Computed values

C2N3Ta2W3 (space group P3m1)
functional: r2SCAN
DOS within ~0.2 eV of EF: 0.164 states/eV per atom